First-principles data

Task: estimate the r2SCAN+U result for PbFeO3 in Pnma.
Answer: magnetization M 0.00 μB per atom

Task: estimate the r2SCAN+U result for FeV2O5 in P1 (remark: the magnetic order is undecided).
Answer: magnetization M 0.25 μB per atom

Task: estimate the r2SCAN result for Mg2Pt2Zn in I4/mmm.
Answer: magnetization M 0.00 μB per atom

Q: What does PBE give for Cs3LiAu4 in I-43m?
A: The magnetization M is 0.00 μB per atom.

Task: estimate the r2SCAN result for Lu3RhPt2Sn3 in P-62m.
Answer: magnetization M 0.00 μB per atom

Task: estimate the r2SCAN+rVV10 result for RbW2OF5 in F222.
Answer: magnetization M 0.00 μB per atom

Q: What does r2SCAN give for aluminum fluoride in Im-3?
A: The magnetization M is 0.00 μB per atom.

Q: What does r2SCAN give for CsCuF6 in R-3?
A: The magnetization M is 0.00 μB per atom.

Task: estimate the PBE result for TiAl2Si in P4/nmm.
Answer: magnetization M 0.00 μB per atom

Q: What does PBE give for Pt2Ga in Pnma?
A: The magnetization M is 0.00 μB per atom.

Q: What does r2SCAN give for BaOs2O6 in Cmmm?
A: The magnetization M is 0.00 μB per atom.

Task: estimate the PBE result for U3Cu3P4 in I-43d.
Answer: magnetization M 0.00 μB per atom